reaction Ti(CH3CH(CH2)CH3)(CH3)Cl2* → Ti(CH3C(CH2)CH3)(CH3)Cl2* + H* on Al-terminated γ-TiAl(110) / rev-vdW-DF2 (remark: this method puts whole depositions too far uphill) / energy change of the surface reaction, each species adsorbed on its own: 0.14 eV
step cyclo[CCCHCHCH]_ads → CHCHCHCC_ads on the PtSi(011) slab terminated by Si (bulk cell axes b < a < c) / r2SCAN+rVV10//rev-vdW-DF2 (remark: not checked against measurements; the surface itself rearranges) / energy change of the surface reaction, each species adsorbed on its own: 0.80 eV
I elimination from adsorbed cyclo[CH(SiI)CHCHCHCH] to adsorbed cyclo[CH(Si)CHCHCHCH] plus adsorbed I on the Si-terminated NbSi$_2$(10$\bar{1}$2) surface / rev-vdW-DF2 (remark: not checked against measurements) / energy change of the surface reaction, each species adsorbed on its own: -0.79 eV
the reaction TiCpN* → TiN* + (Cp)* on N/Ti-terminated TiN(100) / r2SCAN+rVV10//rev-vdW-DF2 (remark: this method puts whole depositions too far uphill) / energy change of the surface reaction, each species adsorbed on its own: 1.69 eV
surface reaction CH$_3$CH(CH$_3$)NC(CH$_3$)NC(CH$_3$)CH$_3$_ads → CH$_3$CH(CH$_3$)NC(CH$_3$)NC(CH$_2$)CH$_3$_ads + H_ads on single-crystal Cu(111) / RPBE//rev-vdW-DF2 (remark: not checked against measurements) / energy change of the surface reaction, each species adsorbed on its own: -0.10 eV
the reaction HCOOH* → COOH* + H* on Mo(321) / RPBE//rev-vdW-DF2 (remark: not checked against measurements) / energy change of the surface reaction, each species adsorbed on its own: -0.54 eV
acac_ad + H$_2$O_ad → Hacac_ad + OH_ad on the (111) surface of Pt, Hacac: acetylacetone (enol), acac: acetylacetonate / r2SCAN+rVV10//rev-vdW-DF2 (remark: not checked against measurements) / energy change of the surface reaction, each species adsorbed on its own: 0.27 eV
amorphous SiO2 with 4.1 OH per nm², reaction O-H* + SiH3(NiPr2) → O-SiH2(NiPr2)* + H2 (SiH3(NiPr2) = (diisopropylamino)silane), 1.45 nm² cell / ωB97M-V//r2SCAN+rVV10 (remark: not checked against measurements; one patch of a glass that a learned potential made; the gaseous product is hardly bound there; the slab has a lower form) / reaction energy to the adsorbed products, relative to the separated reactants: -1.45 eV
clean (110) surface of tungsten, reaction BuSH → SBu* + H* (by S-H scission; BuSH = butanethiol), slab cell with a surface area of 1.13 nm² / rev-vdW-DF2//r2SCAN+rVV10 (remark: not checked against measurements) / reaction energy to the adsorbed products, relative to the separated reactants: -3.41 eV
reaction cyclo[C(CCH)CCHCHCH]* → cyclo[C(C)CCHCHCH]* + CH* on Al/Ni-terminated NiAl(110) / r2SCAN+rVV10//rev-vdW-DF2 (remark: not checked against measurements) / energy change of the surface reaction, each species adsorbed on its own: 0.64 eV
decomposition of chemisorbed or physisorbed CH$_3$C(CH$_2$)OH to surface-bound CH$_3$C(CH)OH and H on Al/Co-terminated CoAl(110) / optB88-vdW//rev-vdW-DF2 (remark: not checked against measurements) / energy change of the surface reaction, each species adsorbed on its own: -0.33 eV
OSG (SiCOH) with one methyl group per Si atom (modeled as Si$_{22}$C$_{22}$O$_{33}$H$_{66}$), reaction Si-CH3 + H2O → Si-OH + CH4 of one molecule with one Si-CH3 bond, for one 1.83 Å Si–C bond selected for low product energy, attacked Si coordinated by 3 O and 1 C, leaving C by 3 H and 1 Si, at 108°, 111° and 113° to the breaking bond / PBE0-D3(BJ) on r2SCAN+rVV10 geometries (remark: the same calculation in r2SCAN+rVV10 missed its lab check on reaction energies; the glass is a bond-switching model) / ΔE$_{rxn}$ (vs. free molecule + empty glass, by-product removed to the gas phase, negative = favourable): -1.28 eV
CH$_2$C* → CH$_2$* + C* on Ni(111) / RPBE//rev-vdW-DF2 (remark: not checked against measurements) / energy change of the surface reaction, each species adsorbed on its own: 1.00 eV
H-covered Si(001)-2×1, with its top layer of Ge, reaction H* + H* → H2(g) (recombinative desorption) at the two atoms of one dimer (Ge-H and Ge-H), lateral cell area of 2.36 nm² / rev-vdW-DF2//r2SCAN+rVV10 (remark: not checked against measurements) / energy of reaction to the separated products: 1.15 eV / ΔE$_r$ to the adsorbed product state, prior to desorption: 1.08 eV / energy required to desorb the gaseous product: 0.07 eV
m-ZrO$_2$($\bar{1}$11) hydroxylated with 4.5 bridging OH nm⁻², reaction O-H* + MoOCl4 → O-MoOCl3* + HCl, slab cell with a surface area of 1.33 nm² / optB88-vdW//r2SCAN+rVV10 (remark: not checked against measurements) / reaction energy from the separated reactants to the separated products: -2.10 eV
a-Si$_3$N$_4$ with 4.3 NH$_2$/nm² and 4.3 NH/nm², reaction [C2H3O2]* + MoO2(acac)2 → acac* + [C2H3O2]MoO2(acac) (MoO2(acac)2 = bis(acetylacetonato)dioxomolybdenum) at a full inhibitor layer of acetic acid (bound by AcOH + NH2* → C2H3O2* + NH3; 4.3 per nm²), slab cell with a surface area of 1.16 nm² / rev-vdW-DF2//r2SCAN+rVV10 (remark: not checked against measurements; its edge-sharing tetrahedra may be unusually reactive; one patch of a glass that a learned potential made; the slab has a lower form) / reaction energy to the adsorbed products, relative to the separated reactants: 1.29 eV / reaction energy from the separated reactants to the separated products: 0.70 eV
reaction MoO2Br2* + SiH3* → MoO2Br* + SiH3Br* on Si-terminated hexagonal MoSi2(10-11) / rev-vdW-DF2 (remark: this method puts whole depositions too far uphill) / energy change of the surface reaction, each species adsorbed on its own: 0.59 eV
SiH$_3$N(C(CH$_3$)(NCH$_3$))(CH$_3$)* → Me-amd* + SiH$_3$* on Si-terminated RhSi(011) (MnP-type, b < a < c), Me-amd: N,N'-dimethylacetamidinate / r2SCAN+rVV10//rev-vdW-DF2 (remark: not checked against measurements) / energy change of the surface reaction, each species adsorbed on its own: -1.23 eV
detachment of CH$_3$NC(CH$_3$)NCH$_2$ from the Ru adatom of Ru(CH$_3$NC(CH$_3$)NCH$_2$)* on Ru(0001), with CH$_3$NC(CH$_3$)NCH$_2$ remaining on the surface / r2SCAN+rVV10//rev-vdW-DF2 (remark: this method puts whole depositions too far uphill) / energy change of the surface reaction, each species adsorbed on its own: -0.18 eV
reaction Sc(C2H5)Cp2* + H* → ScCp2* + C2H6* on Al/Sc-terminated Al3Sc(111) / r2SCAN+rVV10//rev-vdW-DF2 (remark: this method puts whole depositions too far uphill) / energy change of the surface reaction, each species adsorbed on its own: -0.55 eV
the reaction BH3* → BH2* + H* on Ir(111) precovered with 7.8 F per nm², 1.03 nm² cell / RPBE//rev-vdW-DF2 (remark: not checked against measurements) / energy change of the surface reaction, each species adsorbed on its own: 0.20 eV
MoO(NH$_3$)Cl$_2$* → MoOCl$_2$* + NH$_3$* on the Mo/N-terminated β-Mo$_2$N(001) surface / RPBE//rev-vdW-DF2 (remark: this method puts whole depositions too far uphill; the program warned about an electronic state) / energy change of the surface reaction, each species adsorbed on its own: 0.08 eV
fluorinated ($\bar{1}$11) surface of monoclinic HfO$_2$ with 18.3 F atoms per nm², ligand transfer F* + AlCl(CH3)2 → CH3* + AlFCl(CH3), which hands CH3 to a top Hf atom (originally bonded to 5 F and 3 O; already with 1 CH3 in place of as many F), A = 1.31 nm² per surface cell / rev-vdW-DF2//r2SCAN+rVV10 (remark: not checked against measurements; a surface atom is also pulled from its site; the product has a lower form; the starting surface has a lower form; the surface is metastable, as it has a lower form) / reaction energy from the separated reactants to the separated products: 0.87 eV / E$_{des}$(product): 1.90 eV
reaction Co(tmeda)Cl2* → Co(CH3N(CH2)CH2CH2N(CH3)CH3)Cl2* + H* on Si-terminated CoSi2(111), tmeda: tetramethylethylenediamine / RPBE//rev-vdW-DF2 (remark: this method puts whole depositions too far uphill) / energy change of the surface reaction, each species adsorbed on its own: 0.39 eV
reaction Al(N(CH3)2)(Cp)* → Al(N(CH3)2)* + (Cp)* on Al-terminated Al3Ti(110) / RPBE//rev-vdW-DF2 (remark: this method puts whole depositions too far uphill) / energy change of the surface reaction, each species adsorbed on its own: 0.70 eV
bond scission of adsorbed SiI$_3$CH$_3$ that gives CH$_3$* and SiI$_3$* on Si-terminated C54-type TiSi$_2$(111) / rev-vdW-DF2 (remark: not checked against measurements) / energy change of the surface reaction, each species adsorbed on its own: -0.51 eV
RhF$_5$_ads + AlH$_3$F_ads → RhHF$_5$_ads + AlH$_2$F_ads over Rh(111) / rev-vdW-DF2 (remark: this method puts whole depositions too far uphill; a bond is so stretched that an adsorbate may be little more than its pieces) / energy change of the surface reaction, each species adsorbed on its own: 0.81 eV
surface reaction CH$_3$C(O)NCH_ads → CH$_3$C(O)NC_ads + H_ads on single-crystal Co(0001) / rev-vdW-DF2 (remark: not checked against measurements) / energy change of the surface reaction, each species adsorbed on its own: -0.28 eV
amorphous Al2O3 with 7.2 OH per nm², reaction O-H* + Mo(MeCp)(CO)2(NO) → O-Mo(CO)2(NO)* + MeCpH (Mo(MeCp)(CO)2(NO) = dicarbonyl(methylcyclopentadienyl)(nitrosyl)molybdenum) at a full inhibitor layer of bis(dimethylamino)dimethylsilane (bound by SiMe2(NMe2)2 + H* → SiC4H12N* + C2H7N; 1.8 per nm²), 1.11 nm² cell / r2SCAN+rVV10 (remark: not checked against measurements; one patch of a glass that a learned potential made; the slab has a lower form) / reaction energy to the adsorbed products, relative to the separated reactants: 1.46 eV / reaction energy from the separated reactants to the separated products: 1.06 eV
otherwise H-terminated Ge(001)-2×1 with −1.5% in-plane strain, reaction Cl* + H* → HCl(g) (recombinative desorption) with one atom from each of two neighbouring top atoms that aren't dimerised (GeH-Cl and GeH-H), lateral cell area of 2.48 nm² / rev-vdW-DF2//r2SCAN+rVV10 (remark: not checked against measurements) / energy of reaction to the separated products: 0.48 eV / ΔE$_r$ to the adsorbed product state, prior to desorption: 0.33 eV / energy required to desorb the gaseous product: 0.14 eV
the reaction HCl* → Cl* + H* on Ni/Si-terminated NiSi(010) (axes b < a < c) / RPBE//rev-vdW-DF2 (remark: not checked against measurements) / energy change of the surface reaction, each species adsorbed on its own: -1.44 eV
surface reaction Si$_2$H$_6$* + Br* → SiH$_3$SiH$_2$* + HBr* on the Si-terminated Mo$_3$Si(110) surface / rev-vdW-DF2 (remark: not checked against measurements; an adsorbate has partly split) / energy change of the surface reaction, each species adsorbed on its own: 0.57 eV